Computed values

According to SevenNet-l3i5 (machine-learned potential), Mg6O4SeS (P-3m1, trigonal) (1 + 1 superlattice) has a VRH shear modulus G of 42.90 GPa, a VRH-averaged elastic modulus E of 114.7 GPa, a single-crystal elastic constant C11 of 182.6 GPa, a single-crystal elastic constant C12 of 111.0 GPa, a single-crystal elastic constant C13 of 69.44 GPa and a single-crystal elastic constant C33 of 195.3 GPa.
At the HSE06 level, a sheet of SnS2 (two layers, turned 180°, S over Sn) shows an E_vac − E_CBM of 5.0 eV.
At the LAK level, a freestanding sheet of gallium selenide (two layers, turned 180°, Se over a hollow) shows an E_vac − E_CBM of 3.5 eV.
At the GGA-PBEsol level, Hf4H7O (P-43m, cubic) shows a density of states N(E) averaged over approximately EF ± 0.4 eV of 0.288 states/eV per atom.
According to LDA, a freestanding sheet of niobium disulfide (two layers, parallel, S over S) has a work function of 5.6 eV.
According to MACE-MPA-0 (machine-learned potential), TiWC (P3m1, trigonal) has a single-crystal elastic constant C44 of 85.83 GPa and an ω_max(Γ) of the simulation cell of 544.2 cm-1.
According to LDA, a freestanding sheet of NbSeTe has a calculated VBM–CBM gap of 0.0 eV.
According to PET-OMat-S (machine-learned potential), Co2PdPtNi4 (P2/m, monoclinic) (1 + 1 superlattice) has a VRH shear modulus G of 93.68 GPa and a VRH-averaged elastic modulus E of 239.1 GPa.
According to MACE-MPA-0 (machine-learned potential), PdRuNi2Ge2Si2 (Pm, monoclinic) (1 + 1 superlattice) has a bulk modulus B0 of 150 GPa.
According to LDA, a freestanding sheet of B2S2Te (two layers, turned 180°, S over B) has a density of states N(E) averaged over approximately EF ± 0.2 eV of 0.319 states/eV per atom.
According to GGA-PBE, FeCuNi2 (P2/m, monoclinic) has a total magnetic moment per atom of 1.0 Bohr magnetons per atom.
According to GGA-PBEsol, TaNb3BiAsP2 (Pmm2, orthorhombic) (1 + 1 superlattice) has a calculated VBM–CBM gap of 0.0 eV.
According to r²SCAN, Zn2SSe (P3m1, trigonal) has an a of 3.900 Å, a c-axis length of 6.413 Å, a calculated density of 4.752 g/cm3, a ⟨dNN⟩ of 2.364 Å and a mean S–neighbor distance (4 nearest neighbors) of 2.358 Å.
At the rSCAN level, Cs4PdPtC4 (P-3m1) (2 + 2 superlattice) shows a calculated VBM–CBM gap of 1.6 eV.
At the GGA-PBEsol level, CdZnSeS (P3m1, trigonal) shows an average volume per atom of 23 Å3/atom.
At the SCAN level, rock-salt aluminum phosphide (remark: doubtful: it includes the strain energy of another functional's geometry) shows a formation energy of -0.4 eV per atom. As measured, AlP (F-43m) has a formation enthalpy of -166.5 kJ/mol (single crystal, 298 K).
According to PBE+D3(BJ), a freestanding sheet of InSbTe3 (two layers, turned 180°, Te over Sb) (remark: doubtful) has an E_vac − E_CBM of 4.5 eV.
At the PET-OMat-S (machine-learned potential) level, Cd2SSe (C2/m) shows a formation energy of -0.5 eV per atom.
At the SevenNet-l3i5 (machine-learned potential) level, HfNbVTiSi8 (Cm) (1 + 1 superlattice) shows a bulk modulus B0 of 160 GPa.
At the rev-vdW-DF2 level, a freestanding sheet of carbon (remark: doubtful) shows a work function of 4.4 eV.
At the optB86b-vdW level, PdRuCo8 (P2/m) (1 + 1 superlattice) shows a density of states N(E) averaged over approximately EF ± 0.4 eV of 1.299 states/eV per atom, a spin polarization near the Fermi level of -36.64 % and a largest local magnetic moment (spin contribution) of 1.694 Bohr magnetons.
At the LDA level, BaAsP (P6/mmm) (2 + 2 superlattice) (remark: doubtful: it includes the strain energy of another functional's geometry) shows a formation energy of -0.7 eV per atom.
At the GGA-PBEsol level, Co2Pt2CuNi (Pmn2_1, orthorhombic) (2 + 2 superlattice) shows a calculated density of 14.21 g/cm3, a ⟨dNN⟩ of 2.539 Å, an a of 2.638 Å, a cell length b of 7.194 Å, a c-axis length of 7.762 Å and a mean Ni–neighbor distance (12 nearest neighbors) of 2.580 Å.
According to GGA-PBEsol, PtAs2 (C2/c) (remark: doubtful) has a hole conductivity effective mass (directional harmonic mean) of 1.002 mₑ.